Computed values

MgCd4Zn3O8 (P3m1), neutral Zn vacancy (site 1 of 3), 48-atom cell; HSE06 (remark: doubtful: the cell's symmetry or starting geometry may have kept it from a lower structure); calculated widest DOS gap near the Fermi level EF 0.388 eV; calculated E_gap (HOMO-LUMO) 0.000 eV
monoclinic Fe-Pt-Pd compound Fe₄Pt₂Pd₃ (C2/m), (100) surface plane, 12.0-Å-thick slab; HSE06 (remark: doubtful); spin polarization near EF -43.44 %
monoclinic Ru-Pt-Zn compound Ru₃PtZn (C2/c); r²SCAN; cell volume per atom 13.8 Å3/atom
monoclinic Ge₂TeS₂ (Cc); revTPSS; calculated widest DOS gap near the Fermi level EF 1.538 eV; calculated E_gap (HOMO-LUMO) 1.538 eV
BaGaAl (P-6m2); MACE-MPA-0 (machine-learned potential) (remark: without LO-TO splitting); highest Γ-point phonon frequency 229 cm⁻¹
hexagonal CrSnO₂ (chromium tin oxide) (P6₃/mmc); HSE06 (remark: doubtful); average DOS within approximately ±0.4 eV of the Fermi level 0.110 states/eV per atom
zincblende MgSe, Si_Mg defect, 12.5% Si-doped; LDA (remark: doubtful); calculated widest DOS gap near the Fermi level EF 0.609 eV [observed: undoped MgSe (zincblende, F-43m): band gap = 4.0 eV]
V2MoMn (Fm-3m), (110) surface, 6.2 Å film; optB86b-vdW; average DOS within approximately ±0.2 eV of the Fermi level 1.182 states/eV per atom; spin polarization near EF -12.89 %; largest single-site spin moment (m_max) 1.499 μB